| Formula | Case | Theory | Remark | Result |
|---|---|---|---|---|
| m-HfO2 | Re-on-Hf substitution (Re_Hf), total magnetic moment 0 μB for q = +3 and 1 μB for q = +2 | r2SCAN | such values missed their lab check | luminescence band width at 0 K for capture of an electron by the defect with charge +3 0.50 eV |
| dissociative ionization of gaseous PtBr3 into PtBr2 + Br⁺ + 2 e⁻ by electron impact | - | ωB97M-V//ωB97X-D3(BJ) | not checked against measurements | reaction threshold energy from thermochemistry at 0 K 13.16 eV |
| 5-fold site of α-AlF3(01-12) | ligand transfer F* + SiHCl(CH3)2 → Cl* + SiHF(CH3)2, which hands Cl to a top Al atom (originally bonded to 5 F), 1.92 nm^2 surface supercell | r²SCAN+rVV10 | the ligand ends on another atom | ZPVE correction to ΔE_rxn (separated products relative to separated reactants) -0.01 eV |
| bare amorphous InGaZnO4 substrate | C atom (in C4H10In; bonded to 2 H, C and In; one of 2 alike) of reacted InEt3 (split into C4H10In (on O) and C2H5 (on In)), coverage = 0.86/nm2 | PBEsol ΔSCF on r²SCAN+rVV10 geometries | not checked against measurements; one small patch, and a learned potential made the glass; other products may be lower | core-level C 1s binding-energy shift (relative to C bonded to 2 H, C and In in gaseous InEt3) 0.30 eV |
| 4H-SiC | Al-vacancy pair (Al_Si–V_C), 4H polytype, charge 0, spin 1/2, on the hexagonal site of C and the quasi-cubic site of Si, about Cs symmetry, nucleus: Si with 4 C at 1.88 Å, 3.01 Å from the atom with the most spin | PBEsol on HSE06 geometries | the isotropic part lacks core polarization | ²⁹Si isotropic hyperfine coupling constant -25.3 MHz; b(²⁹Si) (A∥ = a + 2b) -2.38 MHz |
| isolated neutral Kr–Zr diatomic system | projectile: Kr, target: Zr at rest, energy: lab frame, scattering: classical, potential: repulsive part, state: lowest found | scalar-relativistic r²SCAN | not checked against measurements | nuclear stopping cross section at 192 eV 485 eV Å²; nuclear stopping cross section at 576 eV 878 eV Å²; nuclear stopping cross section at 1919 eV 1510 eV Å²; nuclear stopping cross section at 5756 eV 2380 eV Å² |
| bulk ZnO (P63mc) in which hydrogen occupies 6.25% of the oxygen positions (impurity density 2.6×10²¹ cm⁻³) | periodic dopant array, charge state q = 0, cell fixed to the undoped r2SCAN lattice, local symmetry 3m, no SOC | r2SCAN | not checked against measurements; another form is close in energy, and other methods may prefer it | E_F relative to the CB edge (undoped host, equal number of excess electrons, jellium countercharge) 1.785 eV |
| gas-phase dissociative electron attachment e⁻ + Te(vinyl)2 → Te(vinyl)⁻ + C2H3 | - | CCSD(T)//ωB97X-D3(BJ) | not checked against measurements | reaction threshold energy from thermochemistry at 0 K 0.65 eV |
| amorphous In-Ga-Zn-O (In:Ga:Zn = 1:3:6) | O atom (bonded to 2 Ga and 1 Zn; 3.22 Å from the defect) at interstitial H (charge +1; as a hydroxyl; nearest metals Ga at 2.4 Å, In at 2.6 Å, In at 2.6 Å, Zn at 2.7 Å and Zn at 2.9 Å) | r2SCAN | such values missed their lab check; a learned potential made the glass | ¹⁷O quadrupole coupling constant (C_Q) 5.01 MHz; electric-field-gradient (EFG) asymmetry η 0.65 |
| 2H-MoS2 | Ta interstitial (Ta_i) | HSE06 | a lower state may be missing; a further charge may be stable; this method missed its lab check | lowest stable charge state -1 e |
| Sr substituting for Hf at the 180° domain wall on (100) in ferroelectric orthorhombic (Pca2_1) HfO2 | with the tetragonal pattern reversed and the polar layers in register, charge -2, defect at (0, 0, 0) of the non-polar parent's cell, one defect per 51 Å² of wall, wall moving with oxygen crossing the cation plane | PBEsol on r²SCAN+rVV10 geometries | not checked against measurements; uncorrected for its images' field, which can attract the wall | barrier to the wall stepping through the defect in the more favorable direction 0.088 eV; migration barrier for the domain-wall step through the defect, harder direction 0.316 eV; highest overall energy barrier for domain-wall motion past the defect in the easier direction 0.456 eV; overall activation energy for the domain wall to cross the defect, harder direction 0.518 eV |
| Cl-Si(100)(2×1) with one Si-Cl bond on each dimer atom | one impact of a neutral 50 eV Ar atom, incident along the normal, on a line that passes 0.51 Å from Cl 1.9 Å above the top and 0.27 Å from Si at the top, slab at 0 K, depths below the host's highest atom, negative above it | r²SCAN molecular dynamics | one trajectory, not a mean | depth of the incident particle at 0.8 fs -5.56 Å; depth of the incident particle at 5 fs -4.91 Å; depth of the incident particle at 9.2 fs -4.26 Å; depth of the incident particle at 13.5 fs -3.61 Å; depth of the incident particle at 18.7 fs -2.99 Å; depth of the incident particle at 27.9 fs -2.51 Å |
| pair of neutral Hf atoms in vacuum | unrestricted formalism, lowest electronic state obtained | scalar-relativistic r²SCAN | spin-contaminated, so the true ground state's may differ | net number of unpaired spins at a separation of 0.45 Å 0.00; net number of unpaired spins at a separation of 0.6 Å 0.00; net number of unpaired spins at a separation of 1.4 Å 0.00; net number of unpaired spins at a separation of 1.5 Å 0.00; net number of unpaired spins at a separation of 1.6 Å 0.00 |
| the reaction CH2NH* → CH2* + NH* on Si-terminated TaSi2(10-12) | - | RPBE//rev-vdW-DF2 | not checked against measurements; the surface itself rearranges | reaction energy relative to isolated adsorbed species, without coadsorbate interactions -0.83 eV |
| breaking of the Si-O bond of SiH3-OH with HF as the aqueous etchant | 3 added explicit waters, c(etchant) = 1 mol/L, along the associative path | DLPNO-CCSD(T)/CBS//B3LYP-D4 plus ωB97M-V/SMD solvation | this method missed its lab check | overall free-energy barrier ΔG‡ (25 °C, largest climb from the reactants or any earlier minimum) 65.8 kJ mol⁻¹; log10 of the reaction rate per bond in 1/s from the Eyring equation at 25 °C with 1 M etchant 1.3 |
| zincblende BN | O-on-N substitution (O_N), total magnetic moment 1 μB for q = 0 and 0 μB for q = -1 | DD-r²SCAN | one charge is never the lowest (negative U) | (0/-) CTL above the VBM 5.86 eV; (0/-) CTL below the CBM 0.82 eV |